Calculated properties

At the DFT-PBEsol level, Li$_2$MgF$_4$ [Cmmm] shows a volume of 10.3 Å³/atom. According to DFT-HSE06, Ba$_3$CaTe$_2$Se$_2$ [Imm2] has a volume of 37.4 Å³/atom. At the DFT-r2SCAN level, Sr2Cu2O5 [Pbam] (-1.2% uniaxial strain along [100]) shows a volume of 12.2 Å³/atom. At the BEEF-vdW level, Nb4ZnC2As [P-6m2] shows a volume of 14.6 Å³/atom. At the BLYP level, MgPb$_3$S$_3$Se [R3m] (+3% biaxial strain in the (0001) plane) shows a volume of 28.4 Å³/atom. At the PET-OMat-S (machine-learned potential) level, Ni$_2$Co$_3$In$_3$ [P$\bar{6}$2m] shows a volume of 15.4 Å³/atom. At the DFT-HSE06 level, Ti$_2$GaC [R3m] (-2% uniaxial strain along [1-100]) shows a volume of 13.4 Å³/atom. At the DFT-r2SCAN level, NaLiSc$_2$S$_4$ [P3m1] (-4.5% biaxial strain in the (0001) plane) shows a volume of 17.9 Å³/atom.